First-principles data

monoclinic MoO7Po2 in P21/c
functional: r²SCAN
bulk elastic modulus: 40 GPa

TiNiB2 in Cmcm
functional: r²SCAN
bulk elastic modulus: 259 GPa

cubic Pt7Zr in Fm-3m
functional: r²SCAN
bulk elastic modulus: 250 GPa

tetragonal AlCuPo2 in I-42d
functional: r2SCAN+rVV10
bulk elastic modulus: 49 GPa

NbGaAl in Imm2
functional: r²SCAN
bulk elastic modulus: 136 GPa

Al4Mo2O9 in C2/m
functional: r2SCAN+U
bulk elastic modulus: 186 GPa

tetragonal AlCCoMn2 in P4/mmm
functional: r²SCAN
bulk elastic modulus: 138 GPa

monoclinic CaMgSeTe in P21/m
functional: r2SCAN+rVV10
bulk elastic modulus: 52 GPa

tetragonal Cs2Li2RbTe2 in P4/nmm
functional: r2SCAN+rVV10
bulk elastic modulus: 10 GPa

cubic Cd6InO8 in Fm-3m
functional: r²SCAN
bulk elastic modulus: 129 GPa

monoclinic C9LiNb12O6 in C2/m
functional: r²SCAN
bulk elastic modulus: 131 GPa

monoclinic O2RbSb in C2/c
functional: r²SCAN
bulk elastic modulus: 27 GPa

monoclinic MoO6Te in P2/c
functional: r2SCAN+U
bulk elastic modulus: 81 GPa

HgZn3Te4 in Pmn21
functional: r2SCAN+rVV10
bulk elastic modulus: 50 GPa

triclinic Ca7MnO32TaW7 in P1
functional: r2SCAN+U+rVV10
bulk elastic modulus: 88 GPa

AgPo in P63/mmc
functional: r²SCAN
bulk elastic modulus: 62 GPa